Calculated properties

MgTi2N [C2/m], in the unit cell of MgZr2N
functional: DFT (PBEsol)
electronic DOS in a window of about ±0.2 eV centered on the Fermi energy: 0.827 states/eV per atom
⟨vF⟩: 2.514 10⁵ m/s

Ni5Ag3 [Fmmm]
functional: TM
electronic DOS in a window of about ±0.2 eV centered on the Fermi energy: 1.108 states/eV per atom
spin polarization around the Fermi energy: -67.26 %
maximum atom-resolved spin moment: 0.611 μ_B